DFT results

SnSiGe2 (P-4m2), Sb substituting for Ge, 12.5% Sb / GGA-PBEsol / theoretical energy of the lowest unoccupied state relative to the highest occupied state: 0.000 eV
α-gallium oxide, point defect As_O, 8.33% As doping / HSE06@PBE / theoretical energy of the lowest unoccupied state relative to the highest occupied state: 0.934 eV / total magnetic moment per cell: 1 Bohr magnetons / largest local spin magnetic moment μ_spin: 0.275 Bohr magnetons
Cd3Hg3S2Se4 (P3m1), point defect Sb_Se (site 2 of 4), 8.33% Sb doping / HSE / theoretical energy of the lowest unoccupied state relative to the highest occupied state: 0.000 eV
β-silicon nitride, point defect C_N (site 1 of 2), 1 of 16 replaced / PBE0 / theoretical energy of the lowest unoccupied state relative to the highest occupied state: 2.572 eV / total magnetic moment per cell: 1 Bohr magnetons / largest local spin magnetic moment μ_spin: 0.385 Bohr magnetons
R8 silicon (R-3), point defect As_Si (site 2 of 2), 1 of 32 replaced / GGA-PBE / theoretical energy of the lowest unoccupied state relative to the highest occupied state: 0.000 eV
ordered Si0.5Ge0.5 (Pmna), biaxially strained by -3% in the (001) plane / optB88-vdW / theoretical energy of the lowest unoccupied state relative to the highest occupied state: 0.145 eV
Hf2ZrSn3N8 (P1), neutral point defect V_Sn (site 3 of 3), 28 atoms per supercell / HSE03 / theoretical energy of the lowest unoccupied state relative to the highest occupied state: 0.588 eV / total magnetic moment per cell: 4 Bohr magnetons / largest local spin magnetic moment μ_spin: 0.626 Bohr magnetons
ordered W0.5Mo0.5SSe (P3m1), neutral point defect H_i, 36 atoms per supercell / GGA-PBE / theoretical energy of the lowest unoccupied state relative to the highest occupied state: 0.000 eV
ordered In0.5Al0.5N (P3m1), point defect Zn_In (site 2 of 3), 16.7% Zn doping / r²SCAN / theoretical energy of the lowest unoccupied state relative to the highest occupied state: 0.000 eV
ordered Cd0.5Hg0.5Se0.5Te0.5 (R3m), point defect As_Se, 1 of 7 replaced / GGA-PBE / theoretical energy of the lowest unoccupied state relative to the highest occupied state: 0.000 eV
TlCuZrN2 (P-4m2), neutral Cu vacancy, 40-atom cell / HSEsol / theoretical energy of the lowest unoccupied state relative to the highest occupied state: 0.000 eV
ordered WSe1.5Te0.5 (P-3m1), point defect I_Se (site 1 of 3), 1 of 18 replaced / HSE / theoretical energy of the lowest unoccupied state relative to the highest occupied state: 0.000 eV
BaMn2Sb2 (I4/mmm), point defect La_Ba, 1 of 5 replaced / TPSS / theoretical energy of the lowest unoccupied state relative to the highest occupied state: 0.000 eV
Ga3AlN3P (Cm), point defect Zn_Ga (site 3 of 3), 8.33% Zn doping / DFT-LDA / theoretical energy of the lowest unoccupied state relative to the highest occupied state: 0.000 eV
SnSi5Ge6 (Cm), neutral Si vacancy (site 2 of 5), 36-atom cell / GGA-PBE / theoretical energy of the lowest unoccupied state relative to the highest occupied state: 0.000 eV
CuAu-type In0.5Ga0.5As, neutral point defect Ga_As, 32 atoms per supercell / GGA-PBEsol / theoretical energy of the lowest unoccupied state relative to the highest occupied state: 0.000 eV